First-principles data

At the rev-vdW-DF2 level, the reaction CH3CH2C(O)CHCHCHC* + O* → CH3CH2C(O)CHCCHC* + OH* on Ru(0001) (remark: not checked against measurements) shows a reaction energy (each species adsorbed separately) of 0.47 eV.
According to rev-vdW-DF2, HF* dissociation to F* and H* on the Mo(321) surface (remark: not checked against measurements) has a reaction energy (each species adsorbed separately) of -2.13 eV.